First-principles data

Q: What does r2SCAN with HSE06's shift give for amorphous Nb34Zr30Y20Sc16 oxide (remark: a learned potential made the glass)?
A: The calculated band gap energy by the Tauc method is 4.40 eV and the n at 633 nm is 2.163.

Task: estimate the r2SCAN result for glassy Ti0.73Nb0.27O2.13 (remark: a learned potential made the glass).
Answer: low-frequency dielectric constant 29.0

Q: What does r2SCAN+rVV10 give for glassy In0.37Ga0.29Sn0.19Zn0.15O1.52 (remark: a learned potential made the glass)?
A: The material density is 6.191 g/cm^3, the modulus of elasticity is 109 GPa, the average coordination number of the cations is 5.10, the average distance between bonded atoms is 2.048 angstrom and the E_form is -1.81 eV/atom.

Task: estimate the r2SCAN+rVV10 result for amorphous Al54Ca23Si23 oxide (remark: a learned potential made the glass).
Answer: material density 2.814 g/cm^3, modulus of elasticity 87.5 GPa, average coordination number of the cations 4.59, average distance between bonded atoms 1.934 angstrom and E_form -3.21 eV/atom

Task: estimate the r2SCAN with HSE06's shift result for glassy Si0.68Mg0.26P0.06O1.77 (remark: a learned potential made the glass).
Answer: calculated band gap energy by the Tauc method 6.61 eV and n at 633 nm 1.529

Q: What does r2SCAN with HSE06's shift give for glassy Zr0.53Al0.47O1.77 (remark: a learned potential made the glass)?
A: The calculated band gap energy by the Tauc method is 5.28 eV and the n at 633 nm is 1.994.

Q: What does r2SCAN give for amorphous Ga89In11 oxide (remark: a learned potential made the glass)?
A: The low-frequency dielectric constant is 11.6.

Q: What does r2SCAN give for amorphous Fe82P18 (remark: a learned potential made the glass)?
A: The material density is 7.166 g/cm^3, the average coordination number Z is 12.3, the average distance between bonded atoms is 2.567 angstrom and the E_form is -0.0821 eV/atom.

Task: estimate the r2SCAN+rVV10 result for glassy Si0.77Al0.13La0.1O1.89 (remark: a learned potential made the glass).
Answer: material density 2.807 g/cm^3, modulus of elasticity 72.6 GPa, average coordination number of the cations 4.31, average distance between bonded atoms 1.800 angstrom and E_form -3.07 eV/atom

Q: What does r2SCAN with HSE06's shift give for glassy Ge–Te–Se (25 at.% Ge, 50 at.% Te and 25 at.% Se) (remark: a learned potential made the glass)?
A: The n at 1550 nm is 3.523.

Task: estimate the r2SCAN+rVV10 result for glassy Si0.68Sr0.26P0.06O1.77 (remark: a learned potential made the glass).
Answer: material density 2.928 g/cm^3, modulus of elasticity 61.0 GPa, average coordination number of the cations 4.62, average distance between bonded atoms 1.970 angstrom and E_form -3.06 eV/atom

Task: estimate the r2SCAN with HSE06's shift result for glassy silicon magnesium oxynitride (Mg/(Si+Mg) = 0.23, N/(N+O) = 0.38) (remark: a learned potential made the glass).
Answer: calculated band gap energy by the Tauc method 5.13 eV and n at 633 nm 1.739